Calculations on the gas-phase reaction PMe2(SiH3) → PMe2 + SiH3 with a collision-limit estimate on CCSD(T)//PBE0-D3(BJ) (remark: not checked against measurements) yield a log10 of an upper bound on the high-pressure rate constant in s⁻¹ (200 °C) of -12.9, a log10 of an upper bound on the high-pressure rate constant in s⁻¹ (300 °C) of -7.5 and a log10 of an upper bound on the high-pressure rate constant in s⁻¹ (400 °C) of -3.7.
With transition-state theory on r2SCAN+rVV10, we obtain for HfCl4 adsorbed on a full inhibitor layer of bis(dimethylamino)dimethylsilane (bound by SiMe2(NMe2)2 + H* → SiC4H12N* + C2H7N; 0.7 per nm²) on methylated amorphous SiO2 (a model of SiOCH), with 2.8 Si-CH3 and 1.4 OH per nm² (1.45 nm² cell, gas at 10 Pa) (remark: not checked against measurements; one patch of a glass that a learned potential made; the slab may have a lower form; with estimated vibrations) a log10 of the equilibrium fractional coverage by the intact molecule, ignoring reactions (250 °C) of -8.9.